Calculated properties

We ran N12 on the lithium barium strontium antimonide Li2BaSrSb2 [P-3m1] (remark: doubtful: the gap is so narrow that the bands may be crossed or inverted) and found that its computed smallest direct gap is 0.562 eV.

We ran AM05 on the palladium sulfide Pd4S [P-421c] (+2.4% uniaxial deformation along [100]) and found that its density of states within about 0.2 eV of the Fermi level is 0.548 states/eV per atom.

We ran r2SCAN meta-GGA on enargite (Cu3AsS4) and found that its longest distance from S to its first shell of neighbours is 2.304 Å.

When Zn4BeS3Te2 [R3m] (ε_biax = -1% in the (10-10) plane) is calculated with PET-OMat-S (machine-learned potential) (remark: without LO-TO splitting), the highest zone-center phonon is 500 cm-1.